Simulation summary

At the PET-OMat-S (machine-learned potential) level, Ti9Fe2Au16 [I4/mmm] (close pair) shows a defect–defect interaction energy (negative if attractive) of 0.292 eV.